Calculated properties

Compound, Symmetry, System, Method, Remark, d_NN(Co–As) at q = -1 [Å], "Co off-site displacement, q = -1 [Å]"
In3AlAs4, P-43m, "Co on Al's site, an ordered alloy", DD-RSH-CAM, this charge state isn't settled, 2.51, 0.00
zinc-blende InAs, F-43m, Co on In's site, hybrid DFT (HSE06), this charge state isn't settled, 2.46, 0.05